intermetallic CoFe (Pm-3m), under uniaxial tension along [111], all other stress components relaxed
functional: PBEsol
remark: past the first instability in PBEsol
d(Co–Fe) of the most stretched bond at tensile strain ε = 20%: 2.912 angstrom
d(Co–Fe) of the most stretched bond at tensile strain ε = 22.5%: 2.972 angstrom
d(Co–Fe) of the most stretched bond at tensile strain ε = 25%: 3.033 angstrom
d(Co–Fe) of the most stretched bond at tensile strain ε = 27.5%: 3.094 angstrom
d(Co–Fe) of the most stretched bond at tensile strain ε = 30%: 3.154 angstrom
d(Co–Fe) of the most stretched bond at tensile strain ε = 32.5%: 3.215 angstrom